Calculations on S in P3_221, no. 154 (external pressure of 3 GPa) with B3LYP yield a calculated band gap of 2.56 eV. Experimentally, S (Fddd) at ambient pressure has a band gap of 2.5 eV.